SeI₃ (No. 12) was studied in r2SCAN + SOC, where its spin splitting of the valence band equals 0.00 meV, its VB spin-splitting coefficient α equals 0.00 eV Å, its magnitude of the conduction-band spin splitting equals 0.00 meV and its CB spin-splitting coefficient α equals 0.00 eV Å.
AgZnF3 (R-3) was studied in r2SCAN + SOC, where its spin splitting of the valence band equals 0.00 meV, its VB spin-splitting coefficient α equals 0.00 eV Å, its magnitude of the conduction-band spin splitting equals 0.00 meV and its CB spin-splitting coefficient α equals 0.00 eV Å.
Within r2SCAN + SOC, InSbS₃ (No. 62) is found to have a spin splitting of the valence band of 0.00 meV, a VB spin-splitting coefficient α of 0.00 eV Å, a magnitude of the conduction-band spin splitting of 0.00 meV and a CB spin-splitting coefficient α of 0.00 eV Å.
K₂CuVS₄ (No. 70) was studied in r2SCAN + SOC, where its spin splitting of the valence band equals 0.00 meV, its VB spin-splitting coefficient α equals 0.00 eV Å, its magnitude of the conduction-band spin splitting equals 0.00 meV and its CB spin-splitting coefficient α equals 0.00 eV Å.
Within r2SCAN + SOC, RbNaAs₂O₆ (No. 15) is found to have a spin splitting of the valence band of 0.00 meV, a VB spin-splitting coefficient α of 0.00 eV Å, a magnitude of the conduction-band spin splitting of 0.00 meV and a CB spin-splitting coefficient α of 0.00 eV Å.
ZnBeS₂ (No. 8) was studied in r2SCAN + SOC, where its spin splitting of the valence band equals 0.00 meV and its magnitude of the conduction-band spin splitting equals 2 meV.
Within r2SCAN + SOC, Cs2Pb2BrCl5 (Amm2) is found to have a spin splitting of the valence band of 0.00 meV, a VB spin-splitting coefficient α of 0.08 eV Å, a magnitude of the conduction-band spin splitting of 23 meV and a CB spin-splitting coefficient α of 0.51 eV Å.
Within r2SCAN + SOC, Sc(NO3)3·5H2O (P-1) is found to have a spin splitting of the valence band of 0.00 meV, a VB spin-splitting coefficient α of 0.00 eV Å, a magnitude of the conduction-band spin splitting of 0.00 meV and a CB spin-splitting coefficient α of 0.00 eV Å.
Within r2SCAN + SOC, PbSbO₂At (No. 63) is found to have a spin splitting of the valence band of 0.00 meV, a VB spin-splitting coefficient α of 0.00 eV Å, a magnitude of the conduction-band spin splitting of 0.00 meV and a CB spin-splitting coefficient α of 0.00 eV Å.
RbScGeCl₆ (No. 149) was studied in r2SCAN + SOC, where its spin splitting of the valence band equals 22 meV and its magnitude of the conduction-band spin splitting equals 8 meV.
Within r2SCAN + SOC, C2H8Li2N8O8 (C2/c) is found to have a spin splitting of the valence band of 0.00 meV, a VB spin-splitting coefficient α of 0.00 eV Å, a magnitude of the conduction-band spin splitting of 0.00 meV and a CB spin-splitting coefficient α of 0.00 eV Å.
Within r2SCAN + SOC, PdC₆N₂H₁₈Cl₂ (No. 12) is found to have a spin splitting of the valence band of 0.00 meV, a VB spin-splitting coefficient α of 0.00 eV Å, a magnitude of the conduction-band spin splitting of 0.00 meV and a CB spin-splitting coefficient α of 0.00 eV Å.